r²SCAN run on PtFeV2 (space group P4/mmm) finished: average volume of vanadium atoms by Bader partitioning = 10.5 Å^3, average volume of iron atoms by Bader partitioning = 12.9 Å^3, average volume of platinum atoms by Bader partitioning = 20.9 Å^3
r²SCAN run on GaAu2La (space group P63/mmc) finished: average volume of lanthanum atoms by Bader partitioning = 21.4 Å^3, average volume of gold atoms by Bader partitioning = 24.8 Å^3, average volume of gallium atoms by Bader partitioning = 18.5 Å^3
r²SCAN run on L10 CuNi (space group P4/mmm) finished: average volume of nickel atoms by Bader partitioning = 11.0 Å^3, average volume of copper atoms by Bader partitioning = 10.8 Å^3
r²SCAN run on ZnIrSc (space group Cmcm) finished: average volume of scandium atoms by Bader partitioning = 10.8 Å^3, average volume of iridium atoms by Bader partitioning = 25.5 Å^3, average volume of zinc atoms by Bader partitioning = 13.8 Å^3
r²SCAN run on Ga7Mg12Sr2 (space group P-3) finished: average volume of strontium atoms by Bader partitioning = 21.2 Å^3, average volume of magnesium atoms by Bader partitioning = 8.6 Å^3, average volume of gallium atoms by Bader partitioning = 46.9 Å^3
r²SCAN run on Ca2NiC4 (space group Ibam) finished: average volume of calcium atoms by Bader partitioning = 12.8 Å^3, average volume of nickel atoms by Bader partitioning = 12.9 Å^3, average volume of carbon atoms by Bader partitioning = 14.9 Å^3
r²SCAN run on Ag2NbHfGe4 (space group P4mm) finished: average volume of hafnium atoms by Bader partitioning = 14.4 Å^3, average volume of niobium atoms by Bader partitioning = 15.4 Å^3, average volume of silver atoms by Bader partitioning = 16.7 Å^3, average volume of germanium atoms by Bader partitioning = 18.7 Å^3
r2SCAN+rVV10 run on InBi3S6 (space group P21/m) finished: average volume of bismuth atoms by Bader partitioning = 23.2 Å^3, average volume of indium atoms by Bader partitioning = 15.1 Å^3, average volume of sulfur atoms by Bader partitioning = 26.8 Å^3
r²SCAN run on Ag3CuTi8 (space group P4/mmm) finished: average volume of titanium atoms by Bader partitioning = 13.8 Å^3, average volume of copper atoms by Bader partitioning = 18.1 Å^3, average volume of silver atoms by Bader partitioning = 21.9 Å^3
r²SCAN run on Al3IrZr2 (space group R-3m) finished: average volume of zirconium atoms by Bader partitioning = 15.7 Å^3, average volume of iridium atoms by Bader partitioning = 32.7 Å^3, average volume of aluminum atoms by Bader partitioning = 12.7 Å^3
r²SCAN run on Sr2NiHfS5 (space group Cmc21) finished: average volume of strontium atoms by Bader partitioning = 18.4 Å^3, average volume of nickel atoms by Bader partitioning = 12.2 Å^3, average volume of hafnium atoms by Bader partitioning = 12.5 Å^3, average volume of sulfur atoms by Bader partitioning = 28.1 Å^3
r²SCAN run on Sc2IrAgC (space group P4/mmm) finished: average volume of scandium atoms by Bader partitioning = 10.8 Å^3, average volume of iridium atoms by Bader partitioning = 23.3 Å^3, average volume of silver atoms by Bader partitioning = 25.5 Å^3, average volume of carbon atoms by Bader partitioning = 11.3 Å^3